First-principles data

At the r²SCAN level, the Ru_Cr⁰ defect in CrRu₃ in Imm2 (36-atom simulation cell) shows a density of states N(E) averaged over approximately EF ± 0.4 eV of 0.922 states/eV per atom.